Calculated properties

ωB97M-V//ωB97X-D3(BJ) predicts that the gas-phase dissociation Cu(PMe3) → Cu + PMe3 (remark: not checked against measurements) has a bond dissociation energy at 0 K of 0.78 eV.
HSE06 on r2SCAN geometries gives a Ga atom (neighbours O at 1.81, 1.82 and 1.92 Å; H at 1.65 Å; nearest metal In at 3.14 Å; 1.65 Å from the defect) at an O vacancy holding one H (charge +1; as H on metal; the missing O was bonded to 2 In and 1 Ga; nearest metals Ga at 1.7 Å, In at 2.0 Å, In at 2.4 Å, Ga at 3.3 Å and Zn at 3.8 Å) in low-density amorphous structure of InGaZnO$_4$ at 4.75 grams per cubic centimetre (remark: such values missed their lab check; a learned potential made the glass) a quadrupole coupling C_Q of ⁷¹Ga of 23.0 MHz and a field-gradient asymmetry η of 0.50.